{"formula": "Hf3Zr3PtSb2", "sg": "P-62m", "xc": "MS0", "mean density of states in a window of roughly ±0.2 eV centred on E_F [states/eV per atom]": 0.595}
{"formula": "In5N2Sb3", "sg": "Cm", "xc": "GGA-PBEsol", "mean density of states in a window of roughly ±0.2 eV centred on E_F [states/eV per atom]": 0.157}
{"formula": "MgLaAu2Zn2", "sg": "C2/m", "xc": "GGA-PBEsol", "remark": "doubtful: it relaxed to a cell whose proportions differ from the given one's by over 8%", "mean density of states in a window of roughly ±0.2 eV centred on E_F [states/eV per atom]": 0.592, "G_VRH [GPa]": 17.26, "modulus of elasticity (Hill average) [GPa]": 48.54, "elastic constant C11 [GPa]": 151.8, "elastic constant C12 [GPa]": 85.77, "elastic constant C13 [GPa]": 57.02}
{"formula": "CoRu7", "sg": "Fm-3m", "case": "on the lattice of CoNi7", "xc": "optB86b-vdW", "mean density of states in a window of roughly ±0.2 eV centred on E_F [states/eV per atom]": 0.711, "maximum site-projected spin moment [μ_B]": 0.000}
{"formula": "Ti2MoAl", "sg": "P4/mmm", "xc": "WC", "mean density of states in a window of roughly ±0.2 eV centred on E_F [states/eV per atom]": 0.655, "average Fermi velocity [10⁵ m/s]": 3.602}
{"formula": "HfRuIn5", "sg": "P4/mmm", "xc": "r2SCAN+rVV10", "mean density of states in a window of roughly ±0.2 eV centred on E_F [states/eV per atom]": 0.389}
{"formula": "ZrTa2Fe3", "sg": "P4/mmm", "case": "+1.2% biaxial strain in the (001) plane", "xc": "GGA-PBEsol", "mean density of states in a window of roughly ±0.2 eV centred on E_F [states/eV per atom]": 0.784, "spin polarisation in the vicinity of the Fermi level [%]": 62.18, "maximum site-projected spin moment [μ_B]": 0.884, "MAE per atom (> 0 for easy axis) [meV per atom]": 0.019, "magnetocrystalline anisotropy energy density (positive for an easy axis) [MJ/m³]": 0.212, "orbital magnetic moment μ_L of the most magnetic species [μ_B]": 0.026}
{"formula": "CoPd3Ni4", "sg": "P4/mmm", "xc": "GGA-PBEsol", "mean density of states in a window of roughly ±0.2 eV centred on E_F [states/eV per atom]": 1.409, "spin polarisation in the vicinity of the Fermi level [%]": -73.08, "maximum site-projected spin moment [μ_B]": 1.879}
{"formula": "Au2InSn2", "sg": "P63/mmc", "xc": "MVS", "remark": "doubtful", "mean density of states in a window of roughly ±0.2 eV centred on E_F [states/eV per atom]": 0.335}
{"formula": "AlB2N2Sb", "sg": "P3m1", "case": "on the lattice of AlB2N2As", "xc": "BLYP", "mean density of states in a window of roughly ±0.2 eV centred on E_F [states/eV per atom]": 0.158}
{"formula": "FeCo2Pd", "sg": "P4/mmm", "xc": "vdW-DF-cx", "mean density of states in a window of roughly ±0.2 eV centred on E_F [states/eV per atom]": 0.916, "average Fermi velocity [10⁵ m/s]": 3.410, "spin polarisation in the vicinity of the Fermi level [%]": -65.57, "maximum site-projected spin moment [μ_B]": 2.731}
{"formula": "Cr2PtPdNi2", "sg": "P4/mmm", "xc": "v2-sregTM", "remark": "not the ground state; doubtful", "mean density of states in a window of roughly ±0.2 eV centred on E_F [states/eV per atom]": 1.050}
{"formula": "Nb2TaMo6", "sg": "C2/m", "case": "-3% uniaxial strain along [100]", "xc": "AM05", "mean density of states in a window of roughly ±0.2 eV centred on E_F [states/eV per atom]": 0.510}
{"formula": "CaMg2Pt", "sg": "Cmcm", "xc": "LDA", "mean density of states in a window of roughly ±0.2 eV centred on E_F [states/eV per atom]": 0.580}
{"formula": "EuMg2AgSi", "sg": "I4mm", "xc": "GGA-PBEsol", "mean density of states in a window of roughly ±0.2 eV centred on E_F [states/eV per atom]": 1.723, "spin polarisation in the vicinity of the Fermi level [%]": 77.07, "maximum site-projected spin moment [μ_B]": 6.516}
{"formula": "Ti2NbMo3", "sg": "R-3m", "xc": "r²SCAN", "mean density of states in a window of roughly ±0.2 eV centred on E_F [states/eV per atom]": 0.619, "G_VRH [GPa]": 64.62, "modulus of elasticity (Hill average) [GPa]": 173.9, "elastic constant C11 [GPa]": 287.1, "elastic constant C12 [GPa]": 154.9, "elastic constant C13 [GPa]": 130.8}
{"formula": "Ba2Mg4GaSn3", "sg": "P-4m2", "case": "+1.5% uniaxial strain along [001]", "xc": "r²SCAN", "mean density of states in a window of roughly ±0.2 eV centred on E_F [states/eV per atom]": 0.344, "strain energy [meV per atom]": 0.871, "applied uniaxial stress (σ > 0 for tension) [GPa]": 0.879}
{"formula": "Mg2La2Sb2N", "sg": "I4/mmm", "xc": "HSE", "mean density of states in a window of roughly ±0.2 eV centred on E_F [states/eV per atom]": 0.270, "G_VRH [GPa]": 41.93, "modulus of elasticity (Hill average) [GPa]": 103.3, "elastic constant C11 [GPa]": 113.2, "elastic constant C12 [GPa]": 58.73, "elastic constant C13 [GPa]": 24.19}
{"formula": "TiNbCo5Pt", "sg": "Pmm2", "xc": "r²SCAN", "remark": "doubtful: the cells may be in different spin or electronic states, so their differences needn't come from the stated change", "mean density of states in a window of roughly ±0.2 eV centred on E_F [states/eV per atom]": 0.698}
{"formula": "Ti2ZnGa3", "sg": "Cmmm", "case": "-1% uniaxial strain along [100]", "xc": "GGA-PBEsol", "mean density of states in a window of roughly ±0.2 eV centred on E_F [states/eV per atom]": 0.441, "strain energy [meV per atom]": 0.822, "applied uniaxial stress (σ > 0 for tension) [GPa]": -1.738}
{"formula": "La2Ir3CuGa4", "sg": "P-4m2", "xc": "LDA", "mean density of states in a window of roughly ±0.2 eV centred on E_F [states/eV per atom]": 0.715}
{"formula": "GdCu2", "sg": "Imma", "case": "+3% biaxial strain in the (001) plane, other dimensions held", "xc": "r²SCAN", "mean density of states in a window of roughly ±0.2 eV centred on E_F [states/eV per atom]": 0.671, "spin polarisation in the vicinity of the Fermi level [%]": 12.32, "maximum site-projected spin moment [μ_B]": 7.201, "strain energy [meV per atom]": 16.87, "average in-plane stress (σ_xx + σ_yy)/2 (tensile > 0) [GPa]": 4.632}
{"formula": "Co2CuAl3", "sg": "P4/mmm", "case": "+1.5% biaxial strain in the (100) plane", "xc": "LDA", "mean density of states in a window of roughly ±0.2 eV centred on E_F [states/eV per atom]": 0.426, "strain energy [meV per atom]": 4.598, "average in-plane stress (σ_xx + σ_yy)/2 (tensile > 0) [GPa]": 4.156}
{"formula": "Ag3In2", "sg": "Fddd", "xc": "r²SCAN", "mean density of states in a window of roughly ±0.2 eV centred on E_F [states/eV per atom]": 0.307}